Calculated properties

compound  case  theory  remark  activation energy of permeability (per atom, from H2 gas) [eV]  diffusivity activation energy (Ea) [eV]
single H atom inserted into amorphous W2C  single cell, highest saddle point on the lowest-barrier percolation path, W neighbors at 1.76, 1.78 and 2.08 Å, no ZPE correction  PBEsol on rescaled r²SCAN geometries  not checked against measurements; for H in metallic glasses such barriers are mostly above the measured ones; a learned potential made the glass  0.65  0.83